DFT results

RPBE//r²SCAN+rVV10 gives the etch step (*O)2SiF2 + CHF3(g) → (*O)SiF3 + *OCHF2 (CHF3 breaking the Si-O back bond) on amorphous SiO₂ with an areal fluorine density of 4.1 atoms/nm² (site: Si, initial bonds: F 1.56 Å, F 1.58 Å, O 1.60 Å, O 1.61 Å, bond broken: 1.61 Å, cell area: 1.45 nm²) (remark: r2SCAN+rVV10 missed its lab check on barriers; one patch of a glass that a learned potential made; one site of one small amorphous model; the surface is metastable, as it has a lower form) an Ea (from the adsorbed state) of 2.62 eV, a ΔETS vs. isolated reactants of 2.92 eV, a ΔE‡_rev of 2.50 eV and an overall activation energy (maximum energy increase from any state to any subsequent state) of 2.92 eV.